Calculated properties

compound, space group, case, functional, density of states within about 0.2 eV of the Fermi level [states/eV per atom]
PdSbF6, "Fm-3m, No. 225", "(001)-oriented surface, 8.3 Å film", r²SCAN+SOC, 0.792